First-principles data

scandium yttrium nitride (Sc5YN6) (P2/m); MACE-MPA-0 (machine-learned potential); Voigt–Reuss–Hill shear modulus 150.4 GPa; VRH Young's modulus 352.4 GPa; Poisson's ratio (Voigt–Reuss–Hill average) 0.171; longitudinal wave speed cL in a polycrystal 9.133 km s⁻¹; vt (polycrystal) 5.752 km s⁻¹; ΘD (elastic) 820.9 K
lead cadmium telluride (Pb6CdTe7) (I4/mmm); DFT-PBEsol; ΘD (elastic) 183.4 K
MgCd2SnO4 (R3m); DFT (r2SCAN); D(E) averaged from about 0.2 eV below to about 0.2 eV above EF 0.081 states/eV per atom
intermetallic Ca2NiPd (Immm); HISS; atomic volume 21 Å^3/atom